DFT results

Pt2Ni3(110) slab in I4/mmm, 5.7 Å thick film by PET-OMat-S (machine-learned potential) => surface energy 2.14 J/m2
HfTi7C4N4 in R3m, Ti-site Bi (site 6 of 7), 4.76% Bi doping by r²SCAN => density of states within about 0.4 eV of the Fermi level 0.282 states/eV per atom
YScIr in Pnma, (010) surface, 12.7 Å film by PBEsol => calculated band gap 0.00 eV
Y4As3Te in P6_3/mmc, Te-site Se, 1/6 substitution by r²SCAN => substitution energy -0.65 eV
La3Rh2In3 in P-62m by r²SCAN => volume 25.7 Å³/atom
SrNi2Si2(101) slab in I4/mmm, 11.2 Å thick film by r²SCAN => density of states within about 0.2 eV of the Fermi level 0.603 states/eV per atom
Zr2PdGe2 in P4/mbm, neutral Ge on the Pd site, 30-atom cell, μi = μi(pure element) by HSE06 (remark: doubtful: it includes the strain energy of another functional's geometry) => formation energy 2.41 eV
DyNi2P2 in I4/mmm by OFR2 => magnetic moment 0.91 μB/atom
La2GaAl5(010) slab in Amm2, 16.5 Å thick film by rev-vdW-DF2 => work function 3.60 eV
Pd8AuZn2(001) slab in C2/m, 17.8 Å thick film by r2SCAN+SOC => calculated band gap 0.00 eV
CaYCu2Ga4 in Amm2 by PBEsol => density of states within about 0.2 eV of the Fermi level 0.291 states/eV per atom, shear modulus (Hill average) 52.21 GPa, Young's modulus (Hill average) 129.5 GPa, Poisson's ratio (Hill average) 0.240, longitudinal speed of sound in a polycrystal 4.880 km/s, transverse speed of sound in a polycrystal 2.853 km/s
Mg2Rh in P-62m by HSE06 => calculated band gap 0.00 eV
CaNi2 in P6_3/mmc, neutral Ni on the Ca site, supercell size: 36 atoms by r²SCAN => density of states within about 0.4 eV of the Fermi level 0.828 states/eV per atom, spin polarisation near the Fermi level -39.96 %, net spin moment of the cell 6.023 μB, largest spin moment on one atom 0.624 μB
YB2C2(101) slab in I4/mcm, 12.7 Å thick film by r2SCAN+D3(BJ) => work function 3.10 eV
Y5Ir2Ga in Fmmm, Hg substituting for Ga, 1 in 4 by r²SCAN => lattice constant a 10.88 Å, lattice constant b 10.88 Å, lattice constant c 13.37 Å, mean distance from the doped site to its 10 nearest neighbours 3.305 Å, change in volume per atom 0.667 %
Ga8As5Sb3 in Pmm2, As-site Ge (site 1 of 4), 1/10 substitution by HSE06 (remark: doubtful: it includes the strain energy of another functional's geometry) => substitution energy 1.38 eV
Hf2AsP in R3m, Hf-site Sc (site 2 of 2), 1/26 substitution by r2SCAN+SOC (remark: doubtful: it includes the strain energy of another functional's geometry) => substitution energy -0.41 eV
chalcopyrite MgSiP2 in I-42d, Mg-site Rh, 1/16 substitution by r2SCAN+D3(BJ) => substitution energy 1.95 eV
vacancy-ordered double perovskite K2TiCl6 by HSE06 => calculated widest gap near the Fermi level 3.430 eV, calculated gap between filled and empty levels 3.430 eV
MnPd12Sb3 in P4/mmm, neutral vacancy on the Sb sublattice (site 2 of 2), supercell size: 32 atoms by mBEEF => density of states within about 0.4 eV of the Fermi level 0.563 states/eV per atom, spin polarisation near the Fermi level -6.90 %, net spin moment of the cell 10.81 μB, largest spin moment on one atom 4.268 μB
Lu4Te3S2O2 in C2 by LDA (remark: doubtful: it includes the strain energy of another functional's geometry) => formation energy -2.05 eV/atom
LaCu2InO4 in P-3m1 by MACE-MPA-0 (machine-learned potential) => shear modulus (Hill average) 27.22 GPa, Young's modulus (Hill average) 75.21 GPa, elastic constant C11 139.4 GPa, elastic constant C12 74.62 GPa, elastic constant C13 82.33 GPa, elastic constant C33 217.2 GPa
Zr2Ta3Si4(010) slab in P2_1/c, 10.2 Å thick film by HSE06 => density of states within about 0.2 eV of the Fermi level 0.335 states/eV per atom
LaNi2In in Pmma by HISS => density of states within about 0.4 eV of the Fermi level 0.380 states/eV per atom